Calculated properties

Hf3Rh2Al3 (P-62m), neutral H interstitial, 24-atom cell, from the pure elements; r²SCAN; E$_{form}$: -0.02 eV
ZrNiInSe3 (Cmcm), neutral Ni vacancy, 36-atom cell, from the pure elements; HSE06 (remark: doubtful: it includes the strain energy of another functional's geometry); E$_{form}$: 0.69 eV
Ag$_4$CaLaMg$_2$ (R$\bar{3}$m), neutral vacancy on the La sublattice (VLa), 32-atom cell, μ$_i$ = μ$_i$(pure element); GGA-PBEsol; E$_{form}$: 1.50 eV
Ca$_4$CuGa (I422), neutral vacancy on the Ga sublattice (VGa), 24-atom cell, μ$_i$ = μ$_i$(pure element); MACE-MPA-0 (machine-learned potential); E$_{form}$: 1.14 eV
H$_6$Li$_4$Ru (R$\bar{3}$c), neutral vacancy on the Li sublattice (VLi) (8-fold site), 44-atom cell, μ$_i$ = μ$_i$(pure element); GGA-PBEsol; E$_{form}$: 3.01 eV
Ti4GeSb7 (Pm), neutral Sb vacancy (site 3 of 7), 24-atom cell, from the pure elements; HSE06 (remark: doubtful: it includes the strain energy of another functional's geometry); E$_{form}$: 2.18 eV
B$_6$V$_2$W (P6/mmm), neutral W-on-vanadium antisite (W$_{\mathrm{V}}$), 27-atom cell, μ$_i$ = μ$_i$(pure element); SCAN (remark: doubtful: it includes the strain energy of another functional's geometry); E$_{form}$: 2.32 eV
In3GaPSb3 (P1), neutral In interstitial, 32-atom cell, from the pure elements; MACE-MPA-0+D3(BJ) (machine-learned potential); E$_{form}$: 1.36 eV
Ge$_2$N$_4$Sn (I$\bar{4}$2d), neutral vacancy on the N sublattice (VN), 28-atom cell, μ$_i$ = μ$_i$(pure element); GGA-PBEsol; E$_{form}$: 1.79 eV
Fe$_4$Si$_3$Ti (P4/mmm), neutral vacancy on the Si sublattice (VSi) (site 3 of 3), 32-atom cell, μ$_i$ = μ$_i$(pure element); PET-OMAD-S (machine-learned potential); E$_{form}$: 2.36 eV
In$_6$O$_{12}$Re (R$\bar{3}$), neutral O self-interstitial (O$_{\mathrm{i}}$), 38-atom cell, μ$_i$ = μ$_i$(pure element); r²SCAN (remark: doubtful); E$_{form}$: -0.40 eV
Nb$_2$Sn (I4/mmm), neutral vacancy on the Nb sublattice (VNb), supercell of 27 atoms, under niobium-rich conditions; HSE06 (remark: doubtful: it includes the strain energy of another functional's geometry); E$_{form}$: 2.49 eV
Al$_2$AsSb (Pm), neutral Al self-interstitial (Al$_{\mathrm{i}}$), 24-atom cell, μ$_i$ = μ$_i$(pure element); r²SCAN; E$_{form}$: 2.94 eV
GaN$_2$Sc (R$\bar{3}$m), neutral Ga-on-Sc antisite (GaSc), 28-atom cell, μ$_i$ = μ$_i$(pure element); BEEF-vdW; E$_{form}$: 3.80 eV
Y3NO3 (R-3m), neutral O vacancy, 28-atom cell, from the pure elements; MACE-MPA-0 (machine-learned potential); E$_{form}$: 6.65 eV
CrCu$_7$ (Fm$\bar{3}$m), neutral Cr-on-Cu antisite (CrCu) (next to 12 Cu), supercell of 32 atoms, under copper-rich conditions; r²SCAN; E$_{form}$: -0.15 eV